ordered In<sub>0.25</sub>Al<sub>0.75</sub>P<sub>0.75</sub>As<sub>0.25</sub> in P3m1 by DFT-PBEsol -> V/N 22.3 Å³ per atom
MgPb<sub>5</sub>SSe<sub>5</sub> in P2/m, +4.5% biaxial strain in the (001) plane, other dimensions held by WC -> calculated minimum direct band gap 0.579 eV